Simulation summary

Q: What does r²SCAN give for amorphous Ge2As3Se5 with one added Co atom (charge 0, mean over cells) (remark: not checked against measurements; a learned potential made the glass; the guest binds to a flaw of the glass in some cells; charge or spin leaves the guest in some cells; an electronic state is unsure; a lower path may be missing)?
A: The migration barrier over 10 Å from the lowest-energy site is 1.24 eV.